Calculated properties

Formula; System; Method; Remark; Quadrupole coupling C_Q of ¹⁷O [MHz]; Field-gradient asymmetry η
amorphous InGaZnO4; "O atom (bonded to 2 In and 1 Zn; 3.27 Å from the defect) at an O vacancy holding two H (charge 0; as two H on metals; the missing O was bonded to 2 In and 1 Ga; nearest metals In at 2.0 Å, Ga at 2.0 Å, In at 2.9 Å, Ga at 3.6 Å and Ga at 3.9 Å)"; DFT-r2SCAN; "such values missed their lab check; a learned potential made the glass; includes a lasting rearrangement of the glass"; 4.99; 0.46